- PbSnS₂ (P3m1, #156), Sb atom occupying a Pb lattice site, 1 in 9: rVV10 electronic DOS in a window of about ±0.4 eV centered on the Fermi energy 0.182 states/eV per atom
- WPd4 (I4/m): DFT-PBEsol (remark: doubtful: two programs disagree under PBEsol) index of refraction at 589 nm 5.169
- Sc₄HfAl₂ (R-3m, #166), (10-11) surface, 8.2 Å film: HISS (remark: doubtful: it includes the strain energy of another functional's geometry) γ_surf 1.56 J/m²
- Pd₄AuIn (C2/m, #12), (1 0 0) surface, 8.4 Å film: DFT (r2SCAN) electronic DOS in a window of about ±0.2 eV centered on the Fermi energy 0.598 states/eV per atom
- Ca2Zn3Ge (Pmc21): vdW-DF2 (remark: doubtful: it includes the strain energy of another functional's geometry) heat of formation -0.43 eV atom⁻¹
- ZrInAl₂ (I-4m2, #119): DFT (r2SCAN) atomic volume 19.0 Å3/atom
- Ca₈Bi₃AsO₂ (Amm2, #38): DFT (r2SCAN) hole effective mass (harmonic mean over directions) 0.260 m0, ΔE_mix vs. I4/mmm Ca₄Bi₂O and I4/mmm Ca₄As₂O 5.702 meV/atom
- Al₄InGaP₄As₂ (Cm, #8): DFT (r2SCAN) electron effective mass 0.34 m0
- Sc6Ga2O (Fm-3m): vdW-DF3-opt2 electronic DOS in a window of about ±0.4 eV centered on the Fermi energy 1.003 states/eV per atom
- Ba2Ca2PBiO (I4mm), neutral Ca interstitial, 35-atom cell: hybrid DFT (HSE06) (remark: doubtful: the moment doesn't fit the electron count, so bands are partly filled on this k-mesh) theoretical width of the largest electronic gap close to EF 0.703 eV, theoretical energy of the lowest unoccupied state relative to the highest occupied state 0.000 eV, net spin magnetisation per cell 1.5 Bohr magnetons, largest on-site spin moment 0.115 Bohr magnetons
- V₃B₂ (Cmcm, #63): DFT (r2SCAN) mass density 5.537 g/cm^3, mean distance to the closest neighbouring atom 2.069 angstrom, lattice parameter a 3.002 angstrom, cell parameter along the b axis 9.200 angstrom, c 7.576 angstrom, mean interatomic distance between boron and its 6 nearest neighbouring atoms 2.152 angstrom [observed: V3B2 (U3Si2 type, P4/mbm): density = 5.6 g/cm³]
- Zr₅NbCN₅ (P4/mmm, #123), neutral Nb on the Zr site (next to 1 C and 5 N), 48-atom cell: hybrid DFT (HSE06) electronic DOS in a window of about ±0.4 eV centered on the Fermi energy 0.247 states/eV per atom